{"compound": "α-W (110) grown on tetragonal Ba2SnO4 (001)", "method": "r2SCAN+rVV10", "shortest distance across [Å]": 1.83, "interface dipole [eV]": 3.93}
{"compound": "rhombohedral KPrS2 (10-14) covered by cubic KCl (100)", "method": "r2SCAN+rVV10 with HSE06 band edges", "remark": "4f levels left out", "valence offset (film less substrate) [eV]": -2.50, "conduction offset (film less substrate) [eV]": 1.02}
{"compound": "PtS2 on Mo0.75W0.25S2", "method": "r2SCAN+rVV10 with HSE06 band edges", "electron barrier from the lower sheet into the upper [eV]": -0.186}
{"compound": "cubic NbC (100) grown on B3 BeTe (100), fit 2", "method": "r2SCAN+rVV10", "shortest distance across [Å]": 1.76, "interface dipole [eV]": -1.15}
{"compound": "cubic ZnGa2O4 (100) covered by orthorhombic MoO3 (100)", "method": "r2SCAN+rVV10 with HSE06 band edges", "valence offset (film less substrate) [eV]": -0.163, "conduction offset (film less substrate) [eV]": -1.38}
{"compound": "AlN/AlxGa1−xN (x = 0.375) heterojunction, strained to GaN (0001)", "method": "HSE06 + spin-orbit coupling", "electron barrier from the first layer into the second [eV]": -0.944, "calculated first layer's gap [eV]": 5.08, "calculated second layer's gap [eV]": 3.88}
{"compound": "orthorhombic SrZrO3 (101) contacted by cubic Ir (100), fit 2", "method": "r2SCAN+rVV10 with HSE06 band edges", "remark": "this method failed a lab check: a barrier's change between two metals on one substrate", "electron barrier [eV]": 2.46, "hole barrier [eV]": 2.84}
{"compound": "cubic CaS (100) covered by tetragonal PbClF (001)", "method": "r2SCAN+rVV10 with HSE06 band edges", "valence offset (film less substrate) [eV]": -1.85, "conduction offset (film less substrate) [eV]": -0.959}
{"compound": "Sc-Zr-Ti-Os compound ScZrTiOs3", "space_group": "I4/mmm, #139", "method": "DFT (r2SCAN)", "net magnetic moment [μB/atom]": 0.0}
{"compound": "InxGa1−xN (x = 0.375)/AlxGa1−xN (x = 0.5625) heterojunction, strained to Mg0.125Zn0.875O (0001)", "method": "HSE06 + spin-orbit coupling", "electron barrier from the first layer into the second [eV]": 1.51, "calculated first layer's gap [eV]": 1.88, "calculated second layer's gap [eV]": 3.95}
{"compound": "hexagonal MoSe2 (0001) grown on GaSe (0001) [P63/mmc]", "method": "r2SCAN+rVV10", "work of separation [J/m²]": 0.260, "shortest distance across [Å]": 3.64, "interface dipole [eV]": 0.0411}
{"compound": "InxGa1−xAs (x = 0.4375)/InxAl1−xAs (x = 0.3125) heterojunction, strained to In0.25Ga0.75As (001)", "method": "HSE06 + spin-orbit coupling", "electron barrier from the first layer into the second [eV]": 0.767, "hole barrier from the first layer into the second [eV]": 0.389, "calculated first layer's gap [eV]": 0.747, "calculated second layer's gap [eV]": 1.90}
{"compound": "rhombohedral BaSiF6 (11-20) grown on rhombohedral Bi2Se3 (0001)", "method": "r2SCAN+rVV10", "work of separation [J/m²]": 0.202, "shortest distance across [Å]": 2.89, "interface dipole [eV]": 0.0679}
{"compound": "hafnium nitride (Hf3N)", "space_group": "R-3m, #166", "method": "DFT (r2SCAN)", "shear modulus [GPa]": 92, "Young's modulus [GPa]": 231}
{"compound": "TiCoB3", "space_group": "Cmcm", "method": "a learned potential, on a structure that the potential relaxed and DFT didn't", "volume by a learned potential, on a structure that it relaxed and DFT didn't [Å³ per atom]": 8.17, "formation energy by a learned potential, on a structure that it relaxed and DFT didn't [eV per atom]": -0.734, "energy above rivals by a learned potential, on a structure that it relaxed and DFT didn't [meV per atom]": 40}
{"compound": "tetragonal MoSi2 (101) grown on monoclinic AlNbO4 (001)", "method": "r2SCAN+rVV10", "remark": "this method failed a lab check: work of separation", "work of separation [J/m²]": 0.450}
{"compound": "Co(0001) on ZrO2(001) (baddeleyite structure)", "method": "r2SCAN+rVV10", "spacing [Å]": 1.45}
{"compound": "NH4Lu2Be2F11", "space_group": "P63, #173", "method": "DFT (r2SCAN)", "net magnetic moment [μB/atom]": 0.0}
{"compound": "P63mc GaN(11-20) on Cmcm InPO4(011)", "method": "r2SCAN+rVV10", "shortest distance across [Å]": 1.94}
{"compound": "MgMoN2", "space_group": "P63/mmc", "method": "DFT (r2SCAN)", "net magnetic moment [μB/atom]": 0.0}
{"compound": "cubic Li2Se (110) grown on SiC (110) [F-43m]", "method": "r2SCAN+rVV10", "work of separation [J/m²]": 1.65, "shortest distance across [Å]": 2.08, "interface dipole [eV]": -1.62}
{"compound": "cubic GaP (100) covered by B1 KF (100), fit 2", "method": "r2SCAN+rVV10 with HSE06 band edges", "valence offset (film less substrate) [eV]": -5.00, "conduction offset (film less substrate) [eV]": 1.19}
{"compound": "R-3c Ga2O3(0001) on R-3 MgTiO3(0001)", "method": "r2SCAN+rVV10 with HSE06 band edges", "valence offset (film less substrate) [eV]": 0.779, "conduction offset (film less substrate) [eV]": 0.147}
{"compound": "P63/mmc Co(0001) on Cmcm YSi(010)", "method": "r2SCAN+rVV10", "work of separation [J/m²]": 2.41, "shortest distance across [Å]": 2.63, "contact potential [eV]": 2.50}